cinnabar-type HgTe
functional: DFT (PBE)
lattice constant a: 4.740 Å
lattice constant c: 10.41 Å
density: 8.075 g/cm³
mean distance to the nearest neighbour: 2.744 Å
mean distance from Hg to its 2 nearest neighbours: 2.744 Å
experiment: HgTe (F-43m): density 8.17 g/cm³